Calculated properties

When a rhenium antisite on the aluminum site (Re_Al) in Al₆Re (space group Cmcm) (Al-8f site) is calculated with PBEsol + dilute-defect thermodynamics (remark: not checked against measurements), the effective formation energy at low temperature (stoichiometric crystal) is 1.75 eV.
We ran r2SCAN+rVV10 on In-doped wurtzite GaN with In on 25% of cation sites (0 GPa, Ga₃₆In₁₂N₄₈ quasirandom supercell, single configuration, one polar domain) (remark: not checked against measurements) and found that its elastic constant C11 is 318 GPa, its elastic constant C12 is 130 GPa, its elastic constant C13 is 100 GPa, its elastic constant C33 is 344 GPa and its elastic constant C44 is 81 GPa.
When the band of the Si-N stretch of NH2 bonded to Si (mixed with the motion of the slab's own bonds; 2 modes per cell) at the reacting site before the step N-MoF5* + NH3 → N-MoF4(NH2)* + HF (earlier: MoF6 binds at N-H and loses F as HF; one surface proton had also moved) on (0001)-oriented β-Si₃N₄ with 6.0 NH₂ and 6.0 NH surface species per nm² (cell area 1.5 nm²) is calculated with rev-vdW-DF2, the mean length of the stretching bonds is 1.726 Å.
We ran PBEsol on HSE06 geometries on a substitutional carbon impurity at the aluminum site (C_Al) in alpha-Al₂O₃ (charge +2, spin 1/2, about C1 symmetry, nucleus: O with 3 Al at 1.86 to 2.02 Å, with the most spin) and found that its isotropic ¹⁷O hyperfine coupling a is -24.0 MHz, its axial ¹⁷O hyperfine coupling b (A∥ = a + 2b) is -83.0 MHz, its quadrupole coupling eQVzz/h of ¹⁷O is -7.50 MHz and its net spin on the atom (in its Voronoi cell) is 0.539 electrons.